## the reaction IrCl3* + H* → IrCl2* + HCl* on Si-terminated IrSi(011) (axes b < a < c)
rev-vdW-DF2 results
remark: a lower path, on which other bonds change too, may exist
stretched Ir-Cl bond length in the TS geometry (bond breaking): 3.68 angstrom
transition-state Cl–H distance for the bond being formed: 1.49 angstrom
transition-state imaginary-mode wavenumber with immobile slab atoms, sign dropped: 335 cm^-1
net Bader charge of the adsorbate at the transition state: -1.25 e
ΔE_ZPE‡ for the forward reaction: -0.10 eV